DFT results

| Crystal | Symmetry | Functional | me* [m0] |
|---|---|---|---|
| RbLi2F3 | I4/mmm | PBEsol | 0.56 |